Computed values

| crystal | symmetry | theory | mean distance from F to its nearest neighbour [Å] |
|---|---|---|---|
| Pt2Te2ClF3 | P1 | rVV10 | 2.135 |